Calculated properties

| crystal | space group | system | functional | remark | result |
|---|---|---|---|---|---|
| a-InZnO (In:Zn = 2:1) | - | O atom (bonded to 2 In and 2 Zn at 2.00 to 2.23 Å), pristine, quenched model 7 | LAK on r²SCAN geometries | such values missed their lab check; a learned potential made the glass | quadrupole coupling C_Q of ¹⁷O -2.43 MHz |
| reaction AlH(CH3)2* → AlH(CH3)* + CH3* on Al-terminated θ-CuAl2(001) precovered with 1.1 iPr-amd per nm² | - | 1.83 nm² cell, iPr-amd: N,N'-diisopropylacetamidinate | harmonic transition-state theory on r²SCAN+rVV10//rev-vdW-DF2 | the same calculation in rev-vdW-DF2 missed its lab check on clean surfaces' barriers | log10 of the forward rate constant in s⁻¹ (200 °C) 9.4; log10 of the forward rate constant in s⁻¹ (300 °C) 9.7; log10 of the forward rate constant in s⁻¹ (400 °C) 9.9; log10 of the backward rate constant in s⁻¹ (300 °C, per site at unit coverages) 9.3; log10 of the reaction probability per collision from the gas (300 °C, if the layer doesn't block it) 0.0 |
| 4H-CSi | P6$_3$mc | Cl$_\text{C}$–C$_\text{Si}$ pair, 4H polytype, charge 0, spin 1/2, on the hexagonal site of C and the quasi-cubic site of Si, about Cs symmetry, nucleus: C with 4 Si at 1.83 to 1.89 Å, 1.83 Å from the atom with the most spin | HSE | - | principal ¹³C hyperfine value (smallest in size) 24.7 MHz; principal ¹³C hyperfine value (middle in size) 24.9 MHz; principal ¹³C hyperfine value (largest in size) 30.7 MHz; core-polarization part of the isotropic ¹³C hyperfine coupling -0.12 MHz |
| the third transition state in the aqueous cleavage of the Si-Si bond of Si(OH)3-SiH2SiH3 (a cluster model of silicon) by F⁻ | - | 3 further explicit waters, etchant at 1 mol/L, associative path; at this point: H transfer | ωB97M-V/SMD//B3LYP-D4 | - | intrinsic atomic orbital charge on the central Si 1.96 e; intrinsic atomic orbital charge on the leaving Si -0.14 e |
| pristine Cu(111) | - | surface Cu atom (bonded to 9 Cu, and to C of the adsorbate; 0.1 Å above the adsorbate-free surface's top heavy atom; one of 6 alike) beside the adsorbed product of the step W(CO)5* → W(CO)4* + CO* (earlier: W(CO)6 dissociates at its bond to CO), adsorption density 1.14 nm⁻² | PBEsol ΔSCF on r²SCAN+rVV10 geometries | its lab check passed, but had no case like this; the product may have lower forms | core-level Cu 2p3/2 binding energy (from the Fermi level, calibrated to one measured line) 932.97 eV; core-level Cu 2p3/2 binding-energy shift (relative to the substrate's own line) 0.16 eV |
| one Mo atom on suspended single-layer 1H-MoS$_2$ with two adjacent S2 double vacancies, each an empty column | - | transition state for permeation through the layer | r²SCAN+rVV10 | - | deformation energy of the sheet 4.06 eV |
| gaseous Zr(OMe)4(NCMe) | - | name: (acetonitrile)tetramethoxozirconium | binary-encounter-Bethe (BEB) theory on G0W0 levels//ωB97X-D3(BJ) | not checked against measurements | electron-impact ionization rate coefficient (Maxwellian electrons, kT = 2 eV) 8.9e-16 m³/s; electron-impact ionization rate coefficient (Maxwellian electrons, kT = 3 eV) 6.8e-15 m³/s; electron-impact ionization rate coefficient (Maxwellian electrons, kT = 5 eV) 4.2e-14 m³/s; electron-impact ionization rate coefficient (Maxwellian electrons, kT = 10 eV) 2.2e-13 m³/s |
| β-N$_4$Si$_3$ | - | Si$_\text{N}$–Al$_\text{Si}$ pair, charge +1, spin 1/2, on the N site with 3 Si at a mean 1.73 Å, about C1 symmetry, nucleus: Si with 3 N at 1.70 to 1.73 Å and 1 Si at 2.21 Å, 2.21 Å from the atom with the most spin | HSE | this charge is never the stable one; the isotropic part lacks core polarization | principal ²⁹Si hyperfine value (smallest in size) -28.4 MHz; principal ²⁹Si hyperfine value (middle in size) -28.7 MHz; principal ²⁹Si hyperfine value (largest in size) -42.0 MHz |
| OH-covered monoclinic HfO$_2$(-111) (2.3 terminal OH nm⁻², 2.3 bridging OH nm⁻²) | - | band of the C-C stretch of CH3 bonded to C (mixed with the rock of CH3 bonded to C; the lower in wavenumber of 2 such; one mode per cell) at the reacting site after the step OH* + EtSH → SEt* + H2O, 1.3 nm² surface cell | GGA-PBEsol | such values missed their lab check in r2SCAN+rVV10; the product may have lower forms | harmonic wavenumber 955 cm-1 |
| a-GaZnO (Ga:Zn = 2:1) | - | 9 O atoms (those within 4 Å of the defect) at an O vacancy (charge 0; the missing O was bonded to 2 Ga and 1 Zn; nearest metals Zn at 1.6 Å, Ga at 1.7 Å, Ga at 2.4 Å, Ga at 3.1 Å and Ga at 3.2 Å) | r²SCAN | not checked against measurements; a learned potential made the glass | mean initial-state O 1s binding-energy shift (relative to the same atoms without the defect) 0.01 eV |
| the reaction CH3OH* → CH3O* + H* on Rh(211) precovered with 2.8 CH2CHCH2 per nm² | - | 1.07 nm² cell | rev-vdW-DF2 | not checked against measurements | reaction energy (each species adsorbed separately) -0.26 eV |
| restructured clean m-ZrO$_2$(001) after adsorption of 5.6 HCl molecules per nm² | - | 1.07 nm² supercell | r²SCAN+rVV10 | a rebuilt layer, which a real surface needn't reach | mean Bader charge (added H bonded to 1 O) 0.63 e; mean H-O bond length (added H bonded to 1 O) 0.969 Å |
| free-standing rutile (P42/mnm) SnO$_2$(110) slab with 6 cation layers | - | (2×1) surface supercell, unpassivated, 2 In_Sn + 1 V_O per 43 Å², dopants in the top cation layer | PBEsol on r²SCAN+rVV10 geometries | the same calculation in r2SCAN+rVV10 missed its lab check | segregation energy from the film's middle (negative if favorable) -1.038 eV per In |
| low-cristobalite SiO$_2$(101) (single-silanol coverage: 4.9 nm⁻²) | - | band of the O-H stretch of OH bonded to Si (one mode per cell) at the reacting site after the step O-SiMe3* + BCl3 → O-BCl2* + SiMe3Cl (earlier: SiMe3(NMe2) binds at O-H and loses NMe2 as HNMe2), 1.6 nm² surface cell | rev-vdW-DF2 | not checked against measurements; the product may have lower forms | infrared intensity (per cell, field normal to the surface) 8.0 km/mol |
| Ir | Fm-3m | Be on Ir's site | r²SCAN | - | Bader charge of Be 1.63 e; magnetic moment of Be 0 μB; shortest Be-Ir distance 2.68 Å |
| InGaZnO$_4$:Hf (R3m) at a doping concentration of 4.9×10²⁰ cm⁻³ (4% of In replaced) | - | Ga–Zn layer-segregated crystal, periodically repeated neutral dopant, fixed undoped r2SCAN cell, 3m-symmetric site, no spin–orbit coupling | TASK on r²SCAN geometries | the same calculation in HSE06 missed its lab check; another form is close in energy, and other methods may prefer it | optical effective mass along c (undoped host with as many electrons in rigid bands) 0.376 m_e; optical effective mass perpendicular to c (undoped host with as many electrons in rigid bands) 0.366 m_e |